{"formula": "K2HgSiSSe3", "sg": "Cm", "xc": "DFT-PBEsol", "average electron effective mass [m0]": 0.20}
{"formula": "KTlS", "sg": "P3m1", "xc": "mBJ", "average electron effective mass [m0]": 0.39}
{"formula": "ordered Ba0.5Sr0.5Cl2", "sg": "P4/nmm", "case": "2 + 2 superlattice", "xc": "DFT-PBEsol", "average electron effective mass [m0]": 0.44}
{"formula": "Ca2MgAsClI2", "sg": "Pm", "xc": "DFT-HSE06", "average electron effective mass [m0]": 0.35}
{"formula": "Sr2OBrI", "sg": "C2/m", "xc": "DFT-r2SCAN", "average electron effective mass [m0]": 0.36}
{"formula": "RbYSSe", "sg": "R3m", "xc": "DFT-PBEsol", "average electron effective mass [m0]": 0.52}
{"formula": "Cs2PbBrCl2I", "sg": "Imm2", "xc": "DFT-r2SCAN", "average electron effective mass [m0]": 0.28}
{"formula": "AgTlInAlF6", "sg": "F-43m", "xc": "HISS", "average electron effective mass [m0]": 0.52}